According to r2SCAN, kesterite Cu2ZnSiSe4 (remark: signs depend on the cell's orientation) has a r41^ion of 0.50 pm/V, a r63^ion of 0.29 pm/V, a r51^ion of 0.08 pm/V and a r13^ion of -0.17 pm/V.
According to r2SCAN, rhombohedral SmZnPO (space group R-3m) has an rms thermal displacement of Sm atoms parallel to c at 298 K of 0.069 angstrom, a r.m.s. amplitude of thermal vibration of Sm transverse to the c-axis at T = 298 K of 0.068 angstrom, an rms thermal displacement of Zn atoms parallel to c at 298 K of 0.099 angstrom, a r.m.s. amplitude of thermal vibration of Zn transverse to the c-axis at T = 298 K of 0.089 angstrom, an rms thermal displacement of P atoms parallel to c at 298 K of 0.077 angstrom and a r.m.s. amplitude of thermal vibration of P transverse to the c-axis at T = 298 K of 0.076 angstrom.
At the r²SCAN+rVV10 level, triclinic ZnGaAlTeSe3 (space group P1) (at 300 K) shows a 50% quantile of the κL-weighted phonon frequency distribution of 39 cm⁻¹ and a 90% quantile of the κL-weighted phonon frequency distribution of 75 cm⁻¹.
At the r2SCAN level, Mg3Ta6O11 (space group P-3m1) (at 300 K) shows a grain-interior phonon thermal conductivity parallel to a at 100 nm grain size of 8.1 W m⁻¹ K⁻¹, a κL ∥ b (within one 100 nm grain) of 8.1 W m⁻¹ K⁻¹ and a phonon thermal conductivity in the c direction inside one 100 nm grain of 4.5 W m⁻¹ K⁻¹.
According to r2SCAN, B8 BaO has a constant-volume temperature coefficient of the bandgap at 300 K of -0.25 meV/K, an electron-phonon zero-point renormalization of the band gap (fixed lattice) of -270 meV and a fixed-lattice el-ph ΔEg(300 K) including ZPR of -283 meV.
At the r2SCAN level, tetragonal La3YCu2O8 (space group P4mm) (remark: has imaginary modes) shows a softest phonon mode frequency (negative if unstable) of -59 cm⁻¹.
At the r²SCAN+rVV10 level, trigonal Sr2CaSe3 (space group P-3m1) (at 600 K) shows a κL along a of 4.1 W m⁻¹ K⁻¹, a phonon thermal conductivity along b of 4.1 W m⁻¹ K⁻¹ and a lattice thermal conductivity κl in the c direction of 4.1 W m⁻¹ K⁻¹.
At the r2SCAN level, fergusonite YbNbO4 shows a V/N of 11.9 Å³ per atom.